Computed values

reaction Ni(CH2CHCH2)(Cp)* → Ni(cyclo[CCHCHCHCH])(CH2CHCH2)* + H* on Ni-terminated δ-Ni2Si(100) (axes b < a < c) precovered with 3.8 Cl per nm², periodic surface cell of 1.05 square nanometres / harmonic transition-state theory on RPBE//rev-vdW-DF2 (remark: the layer rearranges into a higher form than its reference, and a lower one may exist; may be too fast, as any rise to the separated fragments isn't counted) / log10 of the reactive sticking probability at 300 °C, assuming no blocking by the layer -20.1
sinoite (Si2N2O), B(Si)–P(Si) complex, charge -1, spin 1/2, about C1 symmetry, nucleus: B with 1 O at 1.47 Å and 3 N at 1.57 to 1.59 Å, part of the defect, 3.03 Å from the atom with the most spin / DD-PBE0 on HSE06 geometries (remark: this charge is never the stable one) / isotropic hyperfine parameter a for ¹¹B 69.4 MHz / axial part b of the boron-11 hyperfine tensor (where A∥ = a + 2b) 6.10 MHz / CQ(¹¹B) -0.25 MHz / atomic spin population (Voronoi partitioning) 0.056 electrons
aqueous cleavage of the Zn-O bond of Zn(OH)(H2O)2-OSn(OH)3 (a cluster model of an oxide of In, Ga, Zn or Sn, such as IGZO or ITO) by F⁻, plus 3 explicit H2O, etchant conc. 1 M, route beginning with attachment of the incoming group to the metal / PBE0-D3(BJ)/SMD//B3LYP-D4 (remark: this method missed its lab check; includes the metal's uptake of water; the metal may hold too few waters; forms with a further bridge, which can be much lower, were left out) / free energy of the pre-reaction complex with respect to the isolated reactants at 25 °C -72.2 kJ/mol / activation free energy from the separated reactants to the first transition state (Zn–F bond formation) at 25 °C -55.8 kJ/mol
clean Au(111) single-crystal surface, ordered monolayer of the carboxylic acid C7H5F9O2 (R-COOH → RCOO* + ½ H2, R = 1H,1H,2H,2H-perfluorohexyl), molecules packed at 2.75 per nm², 1 to a cell / rev-vdW-DF2 (remark: without the herringbone reconstruction) / gauche defect count of the molecular tails 0 per cell / average number of bonds to the surface 2 per molecule / average length of the bonds between the molecule's oxygen and surface gold 2.24 Å
amorphous In-Zn oxide (In:Zn = 1:5), In atom (bonded to 4 O and 1 H; to 5 O without the defect; 1.87 Å from the defect) at interstitial H (charge -1; as H on metal; nearest metals Zn at 1.7 Å, In at 1.9 Å, Zn at 2.7 Å, Zn at 2.8 Å and Zn at 3.0 Å) / HSE06 on r2SCAN geometries (remark: such values missed their lab check, which had only other elements; a learned potential made the glass; usually not the lowest form at this charge; includes a lasting rearrangement of the glass) / QCC C_Q for In-115 237 MHz
cubic Y2O3 [Ia-3], Ge on Y's site next to interstitial O, in its lowest form at each charge / hybrid DFT (HSE06) (remark: not checked against measurements) / ΔV_rel (q = +2, EF = EV) -2.5 Å^3 / relaxation volume in charge state +2 with the Fermi level at the conduction band minimum 6.7 Å^3
elementary step H2O2* → OOH* + H* on CH2CHCH2-covered Ir(111) with 2.9 preadsorbed CH2CHCH2 per nm², periodic surface cell of 1.03 square nanometres / harmonic transition-state theory on r2SCAN+rVV10//rev-vdW-DF2 (remark: the same calculation in rev-vdW-DF2 missed its lab check on clean surfaces' barriers; any barrier to entering the layer is left out) / log10 of the reactive sticking probability at 300 °C, assuming no blocking by the layer -0.6
SiO2(101) (α-cristobalite, 4.9 single silanols/nm²), band of the Si-O stretch of OH bonded to Ga and Si (one mode per cell) at the reacting site before the step Ga-O-H* + HfCl4 → Ga-O-HfCl3* + HCl (earlier: GaMe3 binds at O-H and loses Me as CH4, then H2O replaces the grafted group's Me with OH, releasing CH4 (twice)), slab model with a cell area of 1.6 nm² / r2SCAN+rVV10 (remark: not checked against measurements) / IR intensity per cell with the field normal to the surface 11 km/mol